Simulation summary

At the GGA-PBEsol level, a (10-10)-oriented surface of InRh<sub>2</sub>Ba (space group #194) (12.0 Å slab) shows a surface energy of 1.32 J/m2.